Calculated properties

Q: What does LDA on r²SCAN+rVV10 geometries give for a ferroelectric o-phase (Pca21) Hf0.5Zr0.5O2 (001) layer between two grounded Ti-terminated TiN (111) contacts (8-cation-plane film, ordered alloy, TiN (rock salt) strained in-plane to the film, abrupt interfaces, single domain, P referenced to cubic fluorite, Ta replacing the metal in the electrode's interfacial plane at the top interface, P pointing away from the top interface) (remark: not checked against measurements; the film became distorted at an interface)?
A: The E⊥ in the film (normal to the film plane, negative if opposing P) is -2.8 MV/cm.

Task: estimate the r²SCAN molecular dynamics result for the recoil ejection of Al from the surface of clean AlN(10-10) (Al recoil of 22.91 eV, one trajectory, polar 50° from the outward normal, azimuth random among open directions, Al 0.21 Å below the topmost atom with 3 bonds to surface N atoms, 0.93 nm² cell, 0 K).
Answer: potential energy change ΔV at 6.52 fs along the trajectory 3.23 eV, potential energy change ΔV at 12.84 fs along the trajectory 5.26 eV, potential energy change ΔV at 19.57 fs along the trajectory 6.82 eV, potential energy change ΔV at 27.65 fs along the trajectory 8.31 eV, potential energy change ΔV at 36.16 fs along the trajectory 9.53 eV and potential energy change ΔV at 46.05 fs along the trajectory 10.67 eV

Task: estimate the ωB97M-V//r²SCAN+rVV10 result for the reaction YCl3* + NH3(g) → YCl3(NH3)* at a top Y atom (originally bonded to 5 O) on clean bixbyite Y2O3(111) (1.94 nm² supercell) (remark: not checked against measurements; a state may be metastable).
Answer: reaction energy of the ligand's uptake -0.45 eV

Task: estimate the r2SCAN meta-GGA result for a Zn atom (bonded to 4 O; 3.93 Å from the defect) at an O vacancy holding one H (charge +1; as H on metal; the missing O was bonded to 3 Ga; nearest metals Ga at 1.6 Å, Ga at 2.7 Å, Ga at 3.2 Å, Ga at 3.4 Å and Zn at 3.4 Å) in amorphous Ga-Zn mixed oxide with a molar Ga-to-Zn ratio of 2:1 (remark: such values missed their lab check; a learned potential made the glass).
Answer: ⁶⁷Zn NMR quadrupolar coupling parameter C_Q 18.9 MHz and asymmetry parameter of the nuclear quadrupole interaction 0.74

Task: estimate the PBEsol on HSE06 geometries result for an O vacancy (charge +2; 0.9 Å into the amorphous SiO2 from the SiO2/HfO2 interface nearest the channel's upper face; nearest its centre are O at 2.4 Å, O at 2.4 Å and Si at 2.9 Å) in a stack of HfO2/SiO2 on Si(001) (remark: atoms' shifts narrowly missed their lab check; one small model of the interface; includes a wider rearrangement of the stack; atoms move off their sites; a lower structure may be missing).
Answer: defect-induced initial-state O 1s core-level shift for one atom 3.1 Å from the defect center 0.35 eV, defect-induced initial-state Hf 4f core-level shift for one atom 3.1 Å from the defect center 0.40 eV, defect-induced initial-state O 1s core-level shift for one atom 3.2 Å from the defect center -0.18 eV, defect-induced initial-state Si 2p core-level shift for one atom 3.2 Å from the defect center 0.57 eV, defect-induced initial-state O 1s core-level shift for one atom 3.3 Å from the defect center 0.27 eV and defect-induced initial-state O 1s core-level shift for one atom 3.4 Å from the defect center 0.75 eV

Q: What does r²SCAN+rVV10 give for a cluster of 3 Au atoms on a MoTe2 monolayer (not reacted with the substrate) (remark: this method missed its lab check; the flat form may be barely stable, or a saddle)?
A: The energy of the heaped or upright form relative to the flat-lying form is -0.64 eV.

Task: estimate the DFT (PBEsol) result for the band of the N-C stretch of CH3 bonded to N (mixed with the C-C stretch of CH3 bonded to C; one mode per cell) at the reacting site before the step O-Hf(NEtMe)(OH)2* + H2O → O-Hf(OH)3* + HNEtMe (earlier: Hf(NEtMe)4 binds at O-H and loses NEtMe as HNEtMe, then H2O replaces the grafted group's NEtMe with OH, releasing HNEtMe (twice)) on hydroxylated α-cristobalite SiO2(101) (single silanols, 4.9 OH/nm²) (1.6 nm² surface cell) (remark: such values missed their lab check in r2SCAN+rVV10).
Answer: harmonic vibrational frequency 984 cm-1

Task: estimate the r²SCAN with HSE06 band edges result for Ta on In's site in InAl3P4 in P-43m (an ordered alloy) (remark: spin-orbit coupling matters here, and is left out; less sure for a partly filled d or f shell; the host's gap may be too narrow).
Answer: (+2/+1) CTL above the VBM 0.75 eV, (+2/+1) CTL below the CBM 1.65 eV, (+1/0) CTL above the VBM 1.30 eV and donor ionization energy (+1/0) 1.10 eV

Task: estimate the HSE06 ΔSCF on r²SCAN+rVV10 geometries result for an Al atom (in C4H10AlO4; bonded to O and C, and to 3 O of the surface) of the adsorbed product of the step O-AlMe(OiPr)* + O3 → O-AlMe(OCMe2-OOOH)* (earlier: AlMe2(OiPr) monomer binds at O-H and loses Me as CH4) on α-Al2O3 (0001) (hydroxylated, bridging OH: 15.3 nm⁻²) (at a coverage of 0.73/nm²) (remark: not checked against measurements; the product may have lower forms).
Answer: Al 2p3/2 core-electron binding energy shift (ΔCEBE) from Al attached to O and 2 C in gaseous (CH3)2AlOCH(CH3)2 -1.86 eV

Task: estimate the r2SCAN meta-GGA result for substitutional Zn on the Pd site in amorphous Pd80Si20 (mean of the per-site values) (remark: this method missed its lab check; a learned potential made the glass; some hops end in hardly any well; only 2 sites gave a value; sites were chosen for an easy hop of the host's atom).
Answer: excess activation energy of vacancy-mediated hopping over Pd's own (hop barrier difference less vacancy binding) -0.16 eV

Task: estimate the r²SCAN ΔSCF on HSE06 geometries result for an O atom (bonded to 3 Si at 1.76 to 1.88 Å; 2.6 Å from the defect's centre; 1.6 Å into the Si0.75Ge0.25 from the interface) at interstitial H (charge +1; 0.4 Å into the amorphous SiO2 from the interface) in a stack of SiO2 on Si0.75Ge0.25(001) strained to Si (remark: atoms' shifts narrowly missed their lab check; one small model of the interface; the alloy is an ordered stand-in; includes a wider rearrangement of the stack; a final state kept from drawing electrons into an empty level; includes this model's interface dipole).
Answer: EB − ⟨EB⟩ for O 1s (average taken inside the amorphous SiO2 without the defect) 0.49 eV

Q: What does r²SCAN+rVV10//rev-vdW-DF2 give for *MoO2Cl2 → *MoO2Cl + *Cl on NH*-precovered Mo(321), 12.6 NH* nm⁻² (supercell area of 1.11 nm²) (remark: the same calculation in rev-vdW-DF2 missed its lab check on clean surfaces' barriers; the saddle has no imaginary mode on a rigid slab)?
A: The TS energy vs. gas-phase reactant is -3.85 eV.